Calculated properties

When monoclinic Sn3SeTe2 in C2/m is calculated with r²SCAN, the shortest bond length from Sn to its first coordination sphere is 3.028 Å and the longest Sn–X distance (X = first-shell neighbor) is 3.209 Å. When WMoO6 in Pmm2 (+1.5% uniaxial strain along [100]) is calculated with GGA-PBE, the longest W–X distance (X = first-shell neighbor) is 1.930 Å and the average strain perpendicular to the loading direction is -0.411 %. We ran PET-OMAD-S (machine-learned potential) on TaWCN in Cm and found that its lowest ω_opt(Γ) (< 0 if imaginary) is 194.6 1/cm. When NaPb3 in Pm-3m is calculated with GGA-PBE (remark: doubtful: the k-mesh, or the interpolation on it, may be too coarse), the electronic density of states near the Fermi level (within about 0.2 eV) is 0.507 states/eV per atom. We ran HSE06@PBE on hexagonal AlBN2 in P-6m2 and found that its calculated E_gap is 4.4 eV. When orthorhombic PdNiGe in Pmn2_1 is calculated with optB88-vdW, the volume is 14 Å³/atom. We ran vdW-DF-cx on rhombohedral ScInN2 in R-3m and found that its E_f is -1.2 eV per atom. When trigonal Sn2SSe3 in P-3m1 (P-3m1 order with 25% unlike pairs) is calculated with PBE+D3(BJ), the configurational energy (P3m1 ordering taken as zero) is 0.231 meV/atom.